DFT results

## In2Si2O7 (space group C2/m)
HSE06 with spin-orbit coupling where it matters, at 300 K results
density-of-states mass of the electrons in HSE06: 0.38 mₑ